DFT results

vdW-DF2 predicts that SiMe3(NMe2) adsorbed on Ir(111), with a quarter layer of O in fcc hollows (2×2) (coverage 0.98 per nm², intact) (remark: at best metastable, as a reacted form is lower in r2SCAN+rVV10) has a length of the shortest adsorbate-to-surface H-Ir bond of 2.00 Å.